Computed values

| formula | symmetry | case | functional | remark | result |
|---|---|---|---|---|---|
| SrMoF6 | P312 | - | HSE06 hybrid DFT | - | calculated energy of the lowest unoccupied state relative to the highest occupied state 2.277 eV; maximum atom-resolved spin moment 1.288 μ_B |
| S4O15I2 | P1 | Se at the I position (Se_I) (site 1 of 2), 16.7% Se substitution | PBE0-1/3 | - | calculated energy of the lowest unoccupied state relative to the highest occupied state 3.719 eV; cell spin magnetic moment 1 μ_B |
| LiNbOsSn | F-43m | Al at the Sn position (Al_Sn), 25% Al substitution | GGA-PBEsol | - | calculated energy of the lowest unoccupied state relative to the highest occupied state 0.000 eV |
| InGa4AlSb6 | P2 | neutral Sb vacancy (V_Sb) (next to 1 Al, 2 Ga and 1 In), 24 atoms per supercell | HSE06 hybrid DFT | - | calculated energy of the lowest unoccupied state relative to the highest occupied state 0.000 eV |
| NpB6 | P4/mmm | neutral Np vacancy (V_Np), 28 atoms per supercell | HSE06 hybrid DFT | doubtful: the moment doesn't fit the electron count, so bands are partly filled on this k-mesh | calculated energy of the lowest unoccupied state relative to the highest occupied state 0.000 eV; cell spin magnetic moment 4 μ_B; maximum atom-resolved spin moment 3.760 μ_B |
| InGaAsSb | P-4m2 | Pb at the Ga position (Pb_Ga), 25% Pb substitution | vdW-DF2 | - | calculated energy of the lowest unoccupied state relative to the highest occupied state 0.000 eV |
| PbSnSeTe | P2/m | S at the Te position (S_Te) (next to 2 Pb and 4 Sn), 6.25% S substitution | HSE06 hybrid DFT | - | calculated energy of the lowest unoccupied state relative to the highest occupied state 0.174 eV |
| Cd2Sn2As3Sb | C2 | - | HSE06 hybrid DFT | - | calculated energy of the lowest unoccupied state relative to the highest occupied state 0.144 eV |
| braggite PdPt3S4 | - | I at the S position (I_S), site fraction 1/16 | DFT-LDA | - | calculated energy of the lowest unoccupied state relative to the highest occupied state 0.000 eV |
| Hg3Se2Te | Pmm2 | Sb at the Te position (Sb_Te), site fraction 1/4 | mBEEF | - | calculated energy of the lowest unoccupied state relative to the highest occupied state 0.000 eV |
| Cu2CdSnS4 | Pmn2_1 | - | HSE06 hybrid DFT | - | calculated energy of the lowest unoccupied state relative to the highest occupied state 1.266 eV |
| alpha-TeO2 | - | Ir at the Te position (Ir_Te), site fraction 1/8 | r²SCAN+rVV10 | doubtful | calculated energy of the lowest unoccupied state relative to the highest occupied state 0.177 eV |
| LaBiTe | P4/nmm | I at the Te position (I_Te), site fraction 1/8 | BLYP | - | calculated energy of the lowest unoccupied state relative to the highest occupied state 0.000 eV |
| Y2CoNiO6 | R-3 | neutral Co vacancy (V_Co), 40 atoms per supercell | r²SCAN+rVV10 | - | calculated energy of the lowest unoccupied state relative to the highest occupied state 0.000 eV |
| Ba2CuBiO6 | I4/mmm | Cd at the Cu position (Cd_Cu), site fraction 1/4 | HSE06 hybrid DFT | doubtful: the moment doesn't fit the electron count, so bands are partly filled on this k-mesh | calculated energy of the lowest unoccupied state relative to the highest occupied state 0.000 eV; cell spin magnetic moment 1.5 μ_B; maximum atom-resolved spin moment 0.905 μ_B |
| Pb4Sn3Se2Te5 | Cm | neutral Te vacancy (V_Te) (site 3 of 5), 42 atoms per supercell | PBEsol0 | - | calculated energy of the lowest unoccupied state relative to the highest occupied state 0.618 eV |
| KYIn2Cl6 | R3 | Zr at the Y position (Zr_Y), site fraction 1/4 | DD-r²SCANH | - | calculated energy of the lowest unoccupied state relative to the highest occupied state 3.233 eV; cell spin magnetic moment 1 μ_B; maximum atom-resolved spin moment 0.720 μ_B |
| HCrO2 | Pc | Mn at the Cr position (Mn_Cr), site fraction 1/12 | HSE06 hybrid DFT | - | calculated energy of the lowest unoccupied state relative to the highest occupied state 2.596 eV; cell spin magnetic moment 1 μ_B; maximum atom-resolved spin moment 3.467 μ_B |
| M-type LuTaO4 | C2/c | P substituting for O (4-fold site), 6.25% P | DD-r²SCANH | - | calculated energy of the lowest unoccupied state relative to the highest occupied state 2.446 eV; cell spin magnetic moment 1 μ_B; maximum atom-resolved spin moment 0.490 μ_B |
| MnBi2GeS6 | R3 | - | rMS-RPBEl | not the ground state; doubtful: the moment doesn't fit the electron count, so bands are partly filled on this k-mesh | calculated energy of the lowest unoccupied state relative to the highest occupied state 0.000 eV |
| simple hexagonal graphite (C) | - | - | rev-vdW-DF2 | - | calculated energy of the lowest unoccupied state relative to the highest occupied state 0.000 eV |
| Ag2CdGeTe4 | I-42m | Sn substituting for Ge, 1 in 4 | DFT-LDA | - | calculated energy of the lowest unoccupied state relative to the highest occupied state 0.000 eV |
| Hg7ZnSe3Te5 | Cm | - | r2SCAN meta-GGA | - | calculated energy of the lowest unoccupied state relative to the highest occupied state 0.000 eV |
| In8P5As2Sb | Amm2 | - | DFT-LDA | - | calculated energy of the lowest unoccupied state relative to the highest occupied state 0.000 eV |
| In3GaAs2Sb2 | Pmm2 | Pb at the In position (Pb_In) (site 2 of 2), site fraction 1/12 | HSE06 hybrid DFT | - | calculated energy of the lowest unoccupied state relative to the highest occupied state 0.000 eV |
| Nb2AsP | Pc | Ti at the Nb position (Ti_Nb) (next to 1 As and 5 P), site fraction 1/16 | HSE06 hybrid DFT | doubtful | calculated energy of the lowest unoccupied state relative to the highest occupied state 0.000 eV |
| MgCN2 | P6_3/mmc | Sb at the Mg position (Sb_Mg), site fraction 1/18 | DD-RSH-CAM | - | calculated energy of the lowest unoccupied state relative to the highest occupied state 2.651 eV; cell spin magnetic moment 1 μ_B; maximum atom-resolved spin moment 0.314 μ_B |
| scheelite-type CaMoO4 | I4_1/a | Pt at the Mo position (Pt_Mo), site fraction 1/4 | HISS | - | calculated energy of the lowest unoccupied state relative to the highest occupied state 2.149 eV; cell spin magnetic moment 2 μ_B; maximum atom-resolved spin moment 0.701 μ_B |
| BaYF5 | P4/mmm | Ti at the Y position (Ti_Y), site fraction 1/4 | HSE06 hybrid DFT | - | calculated energy of the lowest unoccupied state relative to the highest occupied state 3.181 eV; cell spin magnetic moment 1 μ_B; maximum atom-resolved spin moment 0.921 μ_B |
| YRhZn4 | F-43m | La at the Y position (La_Y), site fraction 1/4 | DD-RSH-CAM | - | calculated energy of the lowest unoccupied state relative to the highest occupied state 0.181 eV |
| Ge7S2Se4Te | Cm | neutral S vacancy (V_S) (site 1 of 2), 42 atoms per supercell | rev-vdW-DF2 | - | calculated energy of the lowest unoccupied state relative to the highest occupied state 0.096 eV |
| Ge2Sb4STe7 | Cm | - | DFT-LDA | - | calculated energy of the lowest unoccupied state relative to the highest occupied state 0.041 eV |